Na2SnGeCl6 (R3) (-0.5% uniaxial strain along [1-100]) was studied in r²SCAN (remark: without LO-TO splitting), where its top zone-centre optical mode equals 295 1/cm. HfTiMnPt (P4mm) was studied in r2SCAN+rVV10, where its cell volume per atom equals 15 A^3/atom. rock-salt indium monoarsenide (Fm-3m) (on the lattice of InP) was studied in HISS, where its electronic density of states near the Fermi level (within about 0.2 eV) equals 0.394 states/eV per atom and its mean Fermi speed equals 9.363 10⁵ m/s. W5Mo (P4/mmm) was studied in AM05, where its electronic density of states near the Fermi level (within about 0.2 eV) equals 0.491 states/eV per atom. Within r²SCAN, Pb3Hg3S4Se2 (P3m1) is found to have a density of 6.590 g/cc, a mean nearest-neighbor separation of 2.683 Å, a unit-cell edge length a of 4.312 Å, a length of lattice vector c of 23.62 Å and an average distance from the Pb site to its 4 nearest neighbors of 2.873 Å. Within LMBJ, Ba4CaS5 (I4/mmm) is found to have a calculated minimum direct band gap of 3.264 eV. Within HSE06, Hf4PtRh (P4/mmm) (remark: doubtful: it includes the strain energy of another functional's geometry) is found to have a ΔHf of -0.8 eV per atom. Nb3Fe3Ni3InGa2 (Imm2) was studied in MACE-MPA-0 (machine-learned potential), where its polycrystalline transverse sound velocity equals 2.478 km s⁻¹ and its Debye temperature from elastic wave velocities equals 346.5 K. Within r²SCAN, Pb2Ti3O8 (C2/m) (+0.5% biaxial strain in the (010) plane) is found to have a unit-cell edge length a of 12.47 Å, a length of lattice vector b of 5.990 Å, a length of lattice vector c of 5.170 Å, a density of 6.265 g/cc, a mean nearest-neighbor separation of 2.000 Å and a minimum distance from Pb to its nearest neighbors of 2.289 Å. Within PBEsol+D3(BJ), MgCd4Se4S (P1) is found to have a cell volume per atom of 27 A^3/atom. SbAsV2O8 (P2) was studied in HSE06 (remark: without LO-TO splitting), where its top zone-centre optical mode equals 965 1/cm. Within PET-OMat-S (machine-learned potential), K4IClBr2 (I-4) is found to have a cell volume per atom of 52 A^3/atom. WRu5Al4 (P4/mmm) was studied in r²SCAN, where its cell volume per atom equals 14 A^3/atom. Within MN12-SX, LiSr2NSe (P4/mmm) (on the lattice of LiSr2NTe) is found to have a calculated minimum direct band gap of 1.254 eV. CsRbLi2I4 (Imm2) was studied in vdW-DF, where its ΔHf equals -1.9 eV per atom. LuSc3Zn2In2 (I4mm) was studied in PBEsol, where its compression modulus equals 77 GPa. Pb2HfO4 (P42/mbc) was studied in HSE06, where its calculated minimum direct band gap equals 3.384 eV. CuSnF6 (P-1) (-1.5% uniaxial strain along [010]) was studied in PBEsol, where its frequency of the lowest Γ-point optical mode (negative values denote imaginary frequencies) equals 96.88 1/cm. Within PBEsol, Zn5S4Te (R3m) (at 1.5 GPa) is found to have a frequency of the lowest Γ-point optical mode (negative values denote imaginary frequencies) of 34.03 1/cm. TaVPd10 (C2/m) was studied in HSE06, where its calculated VBM–CBM gap equals 0.0 eV. LaNi2As2 (I4/mmm) was studied in PBEsol, where its cell volume per atom equals 17 A^3/atom. Ti2W3C5 (Amm2) was studied in r²SCAN (remark: doubtful), where its resistivity ρ at 300 K equals 122 micro-ohm cm. Within PBEsol, Ba2Bi2O2S3 (C2/m) (-0.75% biaxial strain in the (100) plane) is found to have a cell volume per atom of 24 A^3/atom. TaW2N3 (P31m) was studied in r2SCAN+SOC, where its cell volume per atom equals 12 A^3/atom. MgCu2Zn (Cmmm) (on the lattice of MgPd2Zn) was studied in WC, where its electronic density of states near the Fermi level (within about 0.2 eV) equals 0.294 states/eV per atom and its mean Fermi speed equals 10.81 10⁵ m/s. Within PBEsol, SrZnO2 (strontium zincate) (R-3m) (+1% biaxial strain in the (10-10) plane) (remark: without LO-TO splitting) is found to have a top zone-centre optical mode of 747 1/cm. Within HSE06, CaTi2O5 (C2) is found to have a density of 3.787 g/cc, a mean nearest-neighbor separation of 1.898 Å, a unit-cell edge length a of 16.83 Å, a length of lattice vector b of 3.781 Å, a length of lattice vector c of 9.079 Å and a conventional-cell β of 100.7 deg. Zr3PtSe8 (P-3m1) (at 6 GPa) was studied in OFR2, where its electronic density of states near the Fermi level (within about 0.4 eV) equals 0.190 states/eV per atom. Within EAM (force field), W4Ag (I4/m) is found to have a compression modulus of 254 GPa. Sc2FeRu (P4/mmm) was studied in HSE06 (remark: doubtful: the cell and its end members may not have kept one structure), where its ΔE_mix vs. Pm-3m ScFe and Pm-3m ScRu equals -97.86 meV atom⁻¹. Within HSE06, HfZrPtTe6 (Cm) is found to have a calculated VBM–CBM gap of 0.4 eV. ScHf5 (P-62m) was studied in OFR2, where its ΔHf equals 0.0 eV per atom.